* amorphous Y<sub>2</sub>Si<sub>2</sub>O<sub>7</sub> network, reaction Y-O + HF → Y-F + H-O of one molecule with one Y-O bond, at one 2.44 Å bond picked as typical, with the attacked Y bonded to 7 O, and the leaving O to 1 Si and 2 Y at angles of 102° and 136° to the bond, in the product: r2SCAN+rVV10 (remark: a learned potential made the glass; other bonds change too; the molecule falls apart with no barrier) net Bader charge of the yttrium atom under attack 2.30 e, AIM charge on the departing oxygen atom -1.45 e, net atomic charge of the molecule's F from Bader analysis -0.82 e, Bader charge q(H) of the transferred atom 0.64 e